- TiCl adsorbed on the Si-terminated C54-TiSi2(111) surface precovered with 8.8 Si atoms/nm², 1.36 nm² of surface per periodic cell: rev-vdW-DF2 (remark: this method missed its lab check on clean surfaces) formation energy w.r.t. Ti(s) + HCl(g) + H2(g) -2.48 eV, change in adsorption energy relative to the clean surface (positive = weaker binding) -0.11 eV
- methylated amorphous SiO2 (a model of SiOCH), with 2.8 Si-CH3 and 1.4 OH per nm², carrying the product of O-H* + Ru(C6H6)(chd) → O-Ru(C6H6)(chd·H)*, reaction Ru(C6H6)(chd·H)* + H2 → RuH(C6H6)* + chd·H2, 1.45 nm² cell: r2SCAN+rVV10 (remark: not checked against measurements; a lower path may exist; an unconfirmed saddle; one patch of a glass that a learned potential made; the saddle may be that of another motion; the slab may have a lower form) energy barrier with respect to the adsorbed state 1.43 eV, energy of the transition state with respect to the separated reactants 1.36 eV
- tantalum mononitride in P-6m2, WC structure, sheared on the (11-22) plane in the [11-2-3] direction, all other stresses zero: r²SCAN strain along the plane normal under 21% shear 5.1 %, strain along the plane normal under 24.5% shear 7.2 %, strain along the plane normal under 28% shear 10.3 %
- InGaZnO4 in P2/m, Mn on Ga's site, Ga and Zn ordered in rows, charge 0, spin 2, about Cs symmetry, nucleus: Mn with 5 O at 1.90 to 1.97 Å, part of the defect and with the most spin: HSE spin density integrated over the atom's Voronoi cell 3.777 electrons, s-orbital spin population in the atom's PAW sphere 0.020 electrons, PAW-sphere p spin population of the atom 0.047 electrons, atomic d spin population ρ_d (PAW sphere) 3.671 electrons